{"compound": "NbTe2", "system": "2D sheet", "method": "r²SCAN", "density of states within about 0.2 eV of the Fermi level [states/eV per atom]": 0.971, "mean in-plane Young's modulus of the sheet [N/m]": 63.85}
{"compound": "WTaS4", "space_group": "P-6m2, No. 187", "method": "LAK", "density of states within about 0.2 eV of the Fermi level [states/eV per atom]": 0.361}
{"compound": "S", "space_group": "Cmmm, No. 65", "method": "vdW-DF-cx", "density of states within about 0.2 eV of the Fermi level [states/eV per atom]": 0.445, "mean Fermi velocity [10⁵ m/s]": 14.78}
{"compound": "CoPtO2", "space_group": "R-3m, No. 166", "method": "GGA-PBE", "remark": "doubtful", "density of states within about 0.2 eV of the Fermi level [states/eV per atom]": 0.150}
{"compound": "HfN", "space_group": "P6_3/mmc, No. 194", "method": "LAK", "density of states within about 0.2 eV of the Fermi level [states/eV per atom]": 0.318}
{"compound": "NiPtGeSi", "space_group": "Pmn2_1, No. 31", "system": "+0.8% biaxial strain in the (100) plane", "method": "PW91", "density of states within about 0.2 eV of the Fermi level [states/eV per atom]": 0.315}
{"compound": "VWSSe3", "system": "2D sheet", "method": "RPBE+SOC", "density of states within about 0.2 eV of the Fermi level [states/eV per atom]": 0.641}
{"compound": "NbHfN2", "space_group": "P-6m2, No. 187", "system": "+1% uniaxial strain along [11-20]", "method": "GGA-PBEsol", "density of states within about 0.2 eV of the Fermi level [states/eV per atom]": 0.348, "mean Fermi velocity [10⁵ m/s]": 4.639, "energy relative to the unstrained cell [meV/atom]": 1.561, "uniaxial stress, positive in tension [GPa]": 4.489}
{"compound": "GaAuCa2O4", "space_group": "P4/mmm, No. 123", "method": "r2SCAN+rVV10", "density of states within about 0.2 eV of the Fermi level [states/eV per atom]": 0.143}
{"compound": "VCoO4", "space_group": "Cmmm, No. 65", "system": "-1% biaxial strain in the (100) plane", "method": "GGA-PBE", "density of states within about 0.2 eV of the Fermi level [states/eV per atom]": 0.502, "energy relative to the unstrained cell [meV/atom]": 3.706, "mean in-plane stress, positive in tension [GPa]": -6.065}
{"compound": "Zr2VWTe8", "system": "sheet", "method": "r²SCAN", "remark": "not the ground state", "density of states within about 0.2 eV of the Fermi level [states/eV per atom]": 0.416, "spin polarisation near the Fermi level [%]": 26.16}
{"compound": "Ge3C2", "space_group": "Imm2, No. 44", "method": "GFN1-xTB (tight binding)", "density of states within about 0.2 eV of the Fermi level [states/eV per atom]": 0.125}
{"compound": "Fe2Th", "space_group": "Fd-3m, No. 227", "system": "on the lattice of ThOs2", "method": "AM05", "density of states within about 0.2 eV of the Fermi level [states/eV per atom]": 1.245, "spin polarisation near the Fermi level [%]": -52.28, "largest spin moment on one atom [μB]": 2.052}
{"compound": "fcc Pt", "method": "MS2", "density of states within about 0.2 eV of the Fermi level [states/eV per atom]": 1.700, "mean Fermi velocity [10⁵ m/s]": 4.485, "shear modulus (Hill average) [GPa]": 60.34, "Young's modulus (Hill average) [GPa]": 169.6, "elastic constant C11 [GPa]": 364.9, "elastic constant C12 [GPa]": 266.0, "measured": "shear modulus 61 GPa (polycrystal, 291 K, pure, cast), Young's modulus 170 GPa (fcc), C11 346.7 GPa (cubic, single crystal), C12 251 GPa (cubic, single crystal, 298 K)"}
{"compound": "TaWN2", "space_group": "P3m1", "system": "+1.6% biaxial strain in the (0001) plane", "method": "GGA-PBEsol", "density of states within about 0.2 eV of the Fermi level [states/eV per atom]": 0.623, "energy relative to the unstrained cell [meV/atom]": 5.395, "mean in-plane stress, positive in tension [GPa]": 4.178}
{"compound": "Nb2Cu", "space_group": "P4/mmm", "method": "LDA (VWN)", "density of states within about 0.2 eV of the Fermi level [states/eV per atom]": 0.732, "mean Fermi velocity [10⁵ m/s]": 4.297}
{"compound": "Ti2WN3", "space_group": "P-3m1", "method": "GGA-PBEsol", "density of states within about 0.2 eV of the Fermi level [states/eV per atom]": 0.466}
{"compound": "Pt6GeSb", "space_group": "I4mm, No. 107", "method": "r²SCAN", "density of states within about 0.2 eV of the Fermi level [states/eV per atom]": 0.665}
{"compound": "Zr2CS MAX phase", "system": "+2.4% biaxial strain in the (11-20) plane, other dimensions held", "method": "GGA-PBEsol", "density of states within about 0.2 eV of the Fermi level [states/eV per atom]": 0.203, "energy relative to the unstrained cell [meV/atom]": 22.19, "mean in-plane stress, positive in tension [GPa]": 9.471}
{"compound": "L12 Pt3Sn", "space_group": "Pm-3m", "method": "PW91", "density of states within about 0.2 eV of the Fermi level [states/eV per atom]": 0.297, "mean Fermi velocity [10⁵ m/s]": 2.979}
{"compound": "AlTi2N", "space_group": "P6_3/mmc, No. 194", "method": "GGA-PBE", "density of states within about 0.2 eV of the Fermi level [states/eV per atom]": 0.477}
{"compound": "V2SbAsS6", "space_group": "Cm", "system": "on the lattice of V2PAsS6", "method": "WC", "density of states within about 0.2 eV of the Fermi level [states/eV per atom]": 0.513, "spin polarisation near the Fermi level [%]": 97.96, "largest spin moment on one atom [μB]": 1.898}
{"compound": "NiRu", "space_group": "P4/mmm, No. 123", "system": "-1.5% uniaxial strain along [100]", "method": "r²SCAN", "density of states within about 0.2 eV of the Fermi level [states/eV per atom]": 1.231, "mean Fermi velocity [10⁵ m/s]": 4.033, "energy relative to the unstrained cell [meV/atom]": 2.540, "uniaxial stress, positive in tension [GPa]": -4.426}
{"compound": "Ti4CN", "space_group": "I-4m2, No. 119", "system": "+1% biaxial strain in the (001) plane", "method": "rSCAN", "density of states within about 0.2 eV of the Fermi level [states/eV per atom]": 0.506, "energy relative to the unstrained cell [meV/atom]": 3.523, "mean in-plane stress, positive in tension [GPa]": 4.350}